Compound  Space group  Functional  Result  measured
Rh2Pt5B  P3m1  DFT-r2SCAN  density 17.84 g/cm^3; energy above the convex hull of competing phases 9 meV atom⁻¹; E_coh per atom 5.80 eV/atom; DOS at E_F 1.36 per eV per atom  -
calcium manganese oxide Ca2MnO3  #15  r2SCAN+U  density 3.96 g/cm^3; energy above the convex hull of competing phases 20 meV atom⁻¹  -
thorium hafnium oxide Th2HfO6  #164  DFT-r2SCAN  density 10.19 g/cm^3; energy above the convex hull of competing phases 98 meV atom⁻¹; E_coh per atom 7.89 eV/atom  -
gadolinium chloride GdCl3  #176  DFT-PBE  density 4.33 g/cm^3; energy above the convex hull of competing phases 34 meV atom⁻¹; E_coh per atom 4.29 eV/atom  density 4.52 g/cm³ (hexagonal, 273 K)
CsMoO3Cl  Pnma  DFT-r2SCAN  density 3.78 g/cm^3; energy above the convex hull of competing phases 52 meV atom⁻¹; E_coh per atom 4.77 eV/atom  -
Ba2LuF7  P-1  DFT-r2SCAN  density 5.86 g/cm^3; energy above the convex hull of competing phases 27 meV atom⁻¹; E_coh per atom 5.72 eV/atom  -
intermetallic Li2LuAg  #216  DFT-r2SCAN  density 6.18 g/cm^3; energy above the convex hull of competing phases 149 meV atom⁻¹; E_coh per atom 2.59 eV/atom; DOS at E_F 0.94 per eV per atom  -
Ca3LuGeSi5  #38  DFT-PBE  density 4.01 g/cm^3; energy above the convex hull of competing phases 42 meV atom⁻¹; E_coh per atom 4.12 eV/atom; DOS at E_F 0.39 per eV per atom  -
Pr2O3  R-3c  DFT-r2SCAN  density 6.38 g/cm^3; energy above the convex hull of competing phases 48 meV atom⁻¹  Pr2O3 (hexagonal, P-3m1): density 7.07 g/cm³
intermetallic Hf3Ir  #223  DFT-PBE  density 15.55 g/cm^3; E_coh per atom 7.06 eV/atom; DOS at E_F 1.25 per eV per atom  -
Sc4I3Cl3  Cm  r2SCAN+rVV10  density 3.77 g/cm^3; energy above the convex hull of competing phases 31 meV atom⁻¹; E_coh per atom 4.11 eV/atom  -
lead oxide PbO2  #141  DFT-r2SCAN  density 8.27 g/cm^3; energy above the convex hull of competing phases 76 meV atom⁻¹; E_coh per atom 3.72 eV/atom  PbO2 (P42/mnm): density 9.643 g/cm³ (293 K), cohesive energy 3.34 eV per atom (heats of formation)